First-principles data

formula & space group & system & method & remark & result \\
\hline
HfPdSi & P-62m & - & r2SCAN & - & density of states within about 0.2 eV of the Fermi energy 0.358 states/eV per atom \\
NaCl-type gadolinium monobismuthide & - & (001) surface, 12.6 Å film & r2SCAN & - & max. atomic spin moment m_s 6.806 μ_B \\
copper(I) tetrathiophosphate & Pmn2_1 & Sb at the S position (Sb_S) (site 1 of 3), 1 in 16 & HSE06 & doubtful: it includes the strain energy of another functional's geometry & ΔE_sub 2.23 eV \\
BaNd2CoO5 & Immm & - & PBEsol+SOC & - & magnetic moment per atom 0.87 μB/atom \\
Sc2TeSe & P-6m2 & neutral He interstitial, 36-atom cell, from the pure elements & PET-OMAD-S (machine-learned potential) & - & E_form 1.82 eV \\
In3AlAs2Sb2 & Amm2 & Pb at the In position (Pb_In) (site 2 of 2), 1 in 12 & HSE06 & - & calculated gap between the highest occupied and lowest unoccupied levels 0.000 eV \\
AgCuAl2 & P3m1 & Zn substituting for Al (next to 3 Ag and 9 Al), 1 in 18 & HSE06 & - & density of states within about 0.4 eV of the Fermi energy 0.231 states/eV per atom \\
Y5InGa2 & I4/mcm & - & MGGAC & - & density of states within about 0.4 eV of the Fermi energy 0.724 states/eV per atom \\
Ca2LaSbO6 & P21/c & (001) surface, 16.5 Å film & PBEsol+D3 & doubtful: it includes the strain energy of another functional's geometry & surface energy 1.56 J m⁻² \\
CaSn2S5 & Pmmn & sheet, 3 layers & N12 & - & harmonic mean of the directional hole effective masses 0.777 mₑ \\
Bi2Sb2Te3Se3 & - & atomically thin sheet & r²SCAN+D3(BJ) & doubtful: it includes the strain energy of another functional's geometry & mixing energy relative to isostructural BiSbTe3 and BiSbSe3 sheets 15.88 meV/atom \\
TiRu3P2 & Pmc2_1 & neutral missing Ru atom (v_Ru) (site 2 of 3), 24-atom cell, from the pure elements & MS2 & doubtful: it includes the strain energy of another functional's geometry & E_form 2.20 eV \\
CaPt3PdB & P6/mmm & In at the Pd position (In_Pd), 1 in 6 & r2SCAN & doubtful & ΔE_sub -1.22 eV \\
W3B2 & P4/mbm & neutral W vacancy (6-fold site), 30-atom cell, W-rich & PBEsol & - & E_form 2.11 eV \\
TiMnRhGe & F-43m & - & PET-OMat-S (machine-learned potential) & - & longitudinal sound speed in the polycrystalline material 6.168 km s⁻¹; polycrystalline transverse sound velocity 3.456 km s⁻¹; elastic Debye temperature θ_D 482.3 K \\
NbW3S4Se4 & P-6m2 & neutral missing S atom (v_S) (next to 3 W), 36-atom cell, from the pure elements & r²SCAN+rVV10 & - & E_form 3.82 eV \\